DFT results

hexagonal LaMgPd (P-62m) | phonons alone in PBEsol, at 300 K | 300 K mean free path of conduction electrons 4.0 nm
monoclinic B6Ba3F2O11 (P2_1) | r2SCAN meta-GGA | total magnetic moment per atom 0.00 Bohr magnetons per atom
cubic Pa2Pd3Rh3 (Im-3m) | PET-MAD, quasi-harmonic to first order, on a structure that the potential relaxed and DFT didn't | coefficient of linear thermal expansion parallel to c at 300 K (machine learning force field) 7.1 10⁻⁶/K
hexagonal Ca3Ir2PtSn3 (P-62m) | r2SCAN meta-GGA | total magnetic moment per atom 0.00 Bohr magnetons per atom